According to LC-ωPBE-D3(BJ)/SMD//B3LYP-D4, the aqueous Si(GeH3)F2-GeH3 + HF2⁻ reaction (Si–Ge cleavage, SiGe cluster model) (3 additional explicit water molecules, 1 M etchant, associative mechanism) (remark: this method missed its lab check; in ωB97M-V/SMD it lies below a neighboring minimum, so is no barrier from that side) has a ΔG of TS1 for Si-F bond formation at 25 °C with respect to the separate reactants of 24.2 kJ mol⁻¹.

According to r2SCAN ΔSCF, the vacancy–hydrogen complex (Va_Si–H_i) in zinc-blende Si0.5Ge0.5 (an ordered alloy, charge -3, atom: Si with 4 Ge at 2.40 to 2.42 Å, 3.8 Å from the defect) (remark: such values missed their lab check; one k-point can split like atoms by about 0.3 eV; the frozen core may make Si's shifts 10 to 20% too large) has an EB(Si 2p) − EB(Si 2p, perfect crystal) of -0.92 eV, an initial-state contribution to the Si 2p core-level shift relative to the perfect crystal of -0.90 eV and a final-state contribution to the Si 2p core-level shift relative to the perfect crystal of -0.02 eV.

At the r2SCAN level, an O atom (bonded to 2 Ga and 1 Zn; 3.98 Å from the defect) at interstitial H (charge +1; as a hydroxyl; nearest metals Zn at 2.3 Å, Ga at 2.4 Å, Zn at 2.6 Å, Zn at 2.8 Å and Ga at 3.1 Å) in Ga-Zn-O in the amorphous phase (Ga:Zn at. ratio 2:1) (remark: not checked against measurements; a learned potential made the glass; without the cell's charged background, about 0.2 eV higher per unit of positive charge; with the core hole its sign may differ) shows an O 1s XPS binding energy shift (initial-state approximation) referenced to the mean of all O sites in the defect-free film of 0.09 eV and an initial-state oxygen 1s core-electron binding energy minus that of the same atom without the defect of 0.08 eV.

At the TASK on r2SCAN geometries level, GaN (P63mc) with Ge on 2.78% of the N sites (1.2×10²¹ cm⁻³) (periodic array of neutral dopants, at the undoped r2SCAN lattice, no spin-orbit coupling) (remark: not checked against measurements; the valence band edge is ill-defined) shows a calculated mean energy of the second-lowest minority-spin impurity band in the gap (above the valence band edge) of 1.09 eV, a calculated bottom of the second-lowest minority-spin impurity band in the gap (above the valence band edge) of 0.87 eV, a calculated top of the second-lowest minority-spin impurity band in the gap (above the valence band edge) of 1.62 eV, a filling of the second-lowest minority-spin impurity band in the gap of 87 %, a share on Ge of the second-lowest minority-spin impurity band in the gap of 31 % and a contribution from atoms neighbouring the Ge impurity to the second-lowest-lying minority-spin defect band in the gap of 26 %.

According to ωB97X-D3(BJ), gaseous RuS3⁺ (doublet, rearranged, cation of: ruthenium trisulfide) has a ZPVE of 0.137 eV.

According to LAK + Landauer transport, hcp Ru asymmetric 70° GB (10 -6 -4 1)/(8 -6 -2 -9) with interstitial C (MLIP stability rank 2/94 (rank 1 most stable), solute coverage 0.99 atoms/nm²) (remark: the same calculation in r2SCAN missed its lab check on pure metals' clean boundaries) has an impurity-induced excess boundary resistance (resistance × area) of -0.037 fΩ m², a resistance–area product (RA) of 0.728 fΩ m², a R̄ (incident from (10 -6 -4 1) grain) of 50.5 %, a R̄ (incident from (8 -6 -2 -9) grain) of 56.5 % and a Landauer conductance per unit area of 0.7346 ×10¹⁵ S/m².

At the harmonic transition-state theory on rev-vdW-DF2 level, the reaction Al(N(CH3)2)3Cl* → Al(N(CH3)2)3* + Cl* on Al-terminated Al3Ta(110) (remark: this method missed its lab check on barriers) shows a log10 of the forward rate constant in s⁻¹ at 200 °C of 6.3, a log10 of the forward rate constant in s⁻¹ at 300 °C of 7.6, a log10 of the forward rate constant in s⁻¹ at 400 °C of 8.5 and a base-10 logarithm of the per-site reverse rate constant in s⁻¹ at 300 °C and unit coverages of 3.6.

At the PBEsol level, graphene with an adsorbed Sb_4 cluster (adsorption only, no surface reaction) (remark: the same calculation in r2SCAN+rVV10 missed its lab check) shows an energy of the heaped or upright form less the flat-lying form of -1.98 eV.

According to r2SCAN+rVV10, MoO2Cl2 adsorbed on a full inhibitor layer of trichloro(propyl)silane (bound by Si(nPr)Cl3 → SiC3H7Cl2* + Cl*; 1.7 per nm²), less one molecule per cell, on bare (100) face of TiN (slab cell with a surface area of 1.78 nm²) (remark: not checked against measurements; its electronic state is in doubt) has a molecular adsorption energy (negative if bound) of -4.31 eV.

At the HSE06 ΔSCF on r2SCAN+rVV10 geometries level, a surface Mg atom (bonded to 5 O, and to O of the adsorbate; 0.1 Å above the adsorbate-free surface's top heavy atom; one of 2 alike) beside reacted acetic acid (split into C2H3O2 (on Mg) and H (on O)) on bare (100) face of MgO (adsorbed at an areal density of 0.71/nm²) (remark: other products may be lower) shows a Mg 2p3/2 relative binding energy (substrate line set to zero) of 0.69 eV.

At the transition-state theory on r2SCAN+rVV10 level, the reaction Hf(NMe2)4 → C8H23HfN4* + H* (by C-H scission; Hf(NMe2)4 = tetrakis(dimethylamido)hafnium) at a full inhibitor layer of benzotriazole (bound by benzotriazole → C6H5N3*; 2.0 per nm²), less one molecule per cell, on bare W(110) (1.48 nm² cell, gas at 10 Pa) (remark: not checked against measurements; with estimated vibrations) shows a log10 of the net turnover frequency in s⁻¹ at 150 °C, neglecting competing reactions of 4.1, a log10 of the net turnover frequency in s⁻¹ at 250 °C, neglecting competing reactions of 4.1 and a log10 of the net turnover frequency in s⁻¹ at 350 °C, neglecting competing reactions of 4.0.

At the TASK on r2SCAN geometries level, R3m InGaZnO4 with 6.25% of the O atoms replaced by S (3.1×10²¹ cm⁻³) (crystal with Ga and Zn in separate layers, periodic array of neutral dopants, site beside 1 Ga and 3 Zn, at the undoped r2SCAN lattice, site symmetry 3m, no spin-orbit coupling) (remark: not checked against measurements; another form is close in energy, and other methods may prefer it) shows a host-band free-carrier count per dopant of 0.00.

At the HSE06 on r2SCAN geometries level, an In atom (neighbours O at 2.09, 2.15, 2.17 and 2.19 Å; nearest metal Zn at 2.91 Å; 2.23 Å from the defect) at an O vacancy (charge +1; the missing O was bonded to 1 In, 1 Ga and 1 Zn; nearest metals Ga at 1.7 Å, In at 2.2 Å, Zn at 3.0 Å, Zn at 3.4 Å and Zn at 3.8 Å) in amorphous InGaZnO4 of low density (5.24 g/cm³) (remark: a learned potential made the glass; this form is never the stable one in HSE06) shows a s-projected atomic spin population (PAW sphere) of 0.021 electrons, a p-electron spin moment of the atom within its PAW sphere of 0.032 electrons and a d-projected spin population within the atomic PAW sphere of 0.013 electrons.

According to LDA, perovskite-phase SrTiO3 with Zr occupying 1 of the Ti sites in 4 formula units (strained (001) film lattice-matched in plane to SrMoO3, P1 space group, indexed on the pseudocubic cell with a ≤ b) (remark: the same calculation in PBEsol on the r2SCAN+rVV10 structure missed its lab check; for one orientation of the dopants) has a high-frequency dielectric constant along a of 5.60, an ε∞ along b of 5.62 and a c-axis electronic dielectric constant of 5.58.

At the r2SCAN level, an O atom (bonded to 2 In and 2 Ga; 3.20 Å from the defect) at an O vacancy holding one H (charge -1; as H on metal; the missing O was bonded to 1 In, 1 Ga and 1 Zn; nearest metals In at 2.0 Å, Zn at 2.1 Å, Ga at 2.6 Å, Ga at 3.2 Å and Zn at 3.5 Å) in non-crystalline In–Ga–Zn oxide with [In]:[Ga]:[Zn] = 1:2:1 (remark: such values missed their lab check; a learned potential made the glass; metals trap two of the electrons, and in HSE06 such forms are almost never as stable as charge +1; includes a lasting rearrangement of the glass) shows a ¹⁷O quadrupolar coupling constant C_Q of 2.80 MHz and an electric-field-gradient (EFG) asymmetry η of 0.55.

According to B2GP-PLYP-D3(BJ)//ωB97X-D3(BJ), the gas-phase dissociative electron attachment e⁻ + WO2(NEtMe)2 → WO(NEtMe)2 + O⁻ (remark: not checked against measurements) has a thermochemical threshold at 0 K of 5.92 eV.

According to PBE0-D3(BJ)//ωB97X-D3(BJ), the gas-phase formation of Al(C2H5)Cl2 and Al(C2H5)2Cl from AlCl3 and Al(C2H5)3 via ligand exchange (remark: not checked against measurements) has an enthalpy of reaction at 298 K of -39.8 kJ mol⁻¹.

According to CCSD(T)//PBE0-D3(BJ), the gas-phase reaction Si(NCO)4 + HF → SiF(NCO)3 + HNCO (remark: not checked against measurements; the barrier from the reactants' complex may be much higher) has a ΔH‡ (298 K), one step, relative to separated reactants of 100.5 kJ mol⁻¹.

At the rev-vdW-DF2 level, solid Ti(C18H15As)Cl4 (C18H15As has SMILES c1ccc([As](c2ccccc2)c2ccccc2)cc1) (molecular crystal, space group P21/c, Z = 4 in the primitive cell) shows a Ti-Cl bond length (avg.) of 2.228 angstrom, a Ti-As bond length (avg.) of 2.775 angstrom, a nearest Cl–H distance between neighboring molecules of 2.78 angstrom, a nearest C–H distance between neighboring molecules of 2.74 angstrom, a nearest Cl–C distance between neighboring molecules of 3.39 angstrom and a nearest Ti–Cl distance between neighboring molecules of 4.10 angstrom.

At the PBE0-D3(BJ)/SMD//B3LYP-D4 level, the process HF + Si(OH)3(OAs(OH)2) → As(OH)3 + SiF(OH)3 in the aqueous phase (1 molar in pure water, molecules treated as undissociated, explicit solvent omitted) (remark: checked against only a few measurements; the continuum hydrates HF too weakly) shows a Gibbs free energy change for the reaction at 25 °C of -40.8 kJ mol⁻¹.

At the HSE06 on r2SCAN geometries level, an O atom (bonded to 4 In; 3.49 Å from the defect) at interstitial H (charge -1; as a hydroxyl; nearest metals In at 2.6 Å, In at 2.6 Å, In at 3.2 Å, Ga at 3.2 Å and In at 3.3 Å) in In-Ga-O in the amorphous phase (In:Ga at. ratio 3:1) (remark: such values missed their lab check; a learned potential made the glass; it may ionize in a larger cell; metals trap two of the electrons, and in HSE06 such forms are almost never as stable as charge +1) shows a ¹⁷O quadrupolar coupling constant C_Q of -1.75 MHz.

At the LDA level, polar orthorhombic (Pca21) Hf0.5Zr0.5O2 with Sc on 6.25% of the cation sites and compensating vacancies on 1.56% of the O sites ((111) film at +3% biaxial strain, one quasi-random Hf15Zr15Sc2O63 cell, uniform polarization reversal with the polar and spacer layers swapping roles) (remark: not checked against measurements) shows an energy difference between the reversed and initial states at fixed dopant positions of 2.0 meV per formula unit and a Ps along c (ΔP/2) of 42.8 μC/cm².

According to r2SCAN ΔSCF, As on Si's site next to In on Si's site in diamond cubic Si [Fd-3m] (charge 0, atom: Si with 3 Si at 2.34 to 2.37 Å and 1 As at 2.39 Å, 2.4 Å from the defect) (remark: such values missed their lab check; one k-point can split like atoms by about 0.3 eV; the frozen core may make Si's shifts 10 to 20% too large) has an EB(Si 2p) − EB(Si 2p, perfect crystal) of 0.45 eV, an initial-state contribution to the Si 2p core-level shift relative to the perfect crystal of 0.48 eV and a final-state contribution to the Si 2p core-level shift relative to the perfect crystal of -0.03 eV.

At the PBE0-D3(BJ)//ωB97X-D3(BJ) level, the gas-phase dissociative electron attachment e⁻ + Ag(PMe3) → Ag⁻ + PMe3 (remark: not checked against measurements) shows a thermochemical threshold at 0 K of -0.58 eV.